DFT results

hydroxylated (101) face of α-cristobalite SiO2 with 4.9 OH nm⁻² present as single silanols, band of the antisymmetric Si-O stretch of O bonded to La and two Si (one mode per cell) at the reacting site after the step La-O-H* + Hf(NMe2)4 → La-O-Hf(NMe2)3* + HNMe2 (earlier: LaCp3 binds at O-H and loses Cp as CpH, then H2O replaces the grafted group's Cp with OH, releasing CpH (twice)), A_cell = 1.6 nm²
functional: PBEsol
remark: another conformer than in r2SCAN+rVV10; other bonds also changed, which the equation doesn't show; the product may have lower forms
mean internuclear distance r of the bonds taking part in the stretch: 1.650 Å